Calculated properties

Formula, Space group, Functional, Result
monoclinic In2TiTa2S6, "C2/m, #12", r²SCAN, resistivity times mean free path along worst axis 61.0 ×10⁻¹⁶ Ω m²
monoclinic NaPb2OsO6, "P21/c, #14", r²SCAN, resistivity times mean free path along worst axis 57.5 ×10⁻¹⁶ Ω m²; spin polarisation of current 99 %
MgAg4Zn3, P4/mmm, r²SCAN, resistivity times mean free path along worst axis 9.98 ×10⁻¹⁶ Ω m²
orthorhombic YPd, "Cmcm, #63", r²SCAN, resistivity times mean free path along worst axis 22.5 ×10⁻¹⁶ Ω m²
hexagonal Ti2Pd2InAl, "P-6m2, #187", r²SCAN, resistivity times mean free path along worst axis 26.4 ×10⁻¹⁶ Ω m²
monoclinic YZrAu, "P21/m, #11", r²SCAN, resistivity times mean free path along worst axis 52.2 ×10⁻¹⁶ Ω m²; spin polarisation of current -4 %
Y2ZnGa3, Fmmm, r²SCAN, resistivity times mean free path along worst axis 19.5 ×10⁻¹⁶ Ω m²
tetragonal AgTa2O6, "P4/mmm, #123", r²SCAN, resistivity times mean free path along worst axis 115 ×10⁻¹⁶ Ω m²; spin polarisation of current -100 %
tetragonal LaNiAuSi2, "I-4m2, #119", r²SCAN, resistivity times mean free path along worst axis 15.7 ×10⁻¹⁶ Ω m²
monoclinic Sc5ZrSb6, "C2/m, #12", r2SCAN+rVV10, resistivity times mean free path along worst axis 31.7 ×10⁻¹⁶ Ω m²
La6Pt2In, C2/m, r²SCAN, resistivity times mean free path along worst axis 26.7 ×10⁻¹⁶ Ω m²
monoclinic Hf6As2S, "C2/m, #12", r²SCAN, resistivity times mean free path along worst axis 22.3 ×10⁻¹⁶ Ω m²